DFT results

| Formula | Symmetry | Functional | Result | experiment |
|---|---|---|---|---|
| orthorhombic ThBC | Cmcm | DFT (PBE) | density 9.68 g/cm³; energy relative to competing phases 39 meV atom⁻¹; E_coh 7.23 eV per atom; density of states at the Fermi energy 0.66 per eV per atom | ThBC (P4122): density = 9.47 g/cm³ (from unit cell) |
| rhombohedral CsHf2O3(OH)3 | R3 | r2SCAN meta-GGA | density 5.67 g/cm³; energy relative to competing phases 72 meV atom⁻¹; E_coh 5.60 eV per atom | - |
| monoclinic indium(III) bromide (InBr3) | C2/m | r2SCAN+rVV10 | density 4.76 g/cm³; energy relative to competing phases -202 meV atom⁻¹; E_coh 2.78 eV per atom | density = 4.74 g/cm³ (monoclinic), cohesive energy = 2.59 eV per atom (heats of formation) |
| cubic ordered Mg0.5Cd0.5 | Pm-3m | r2SCAN meta-GGA | density 5.42 g/cm³; E_coh 1.48 eV per atom; density of states at the Fermi energy 0.314 per eV per atom | - |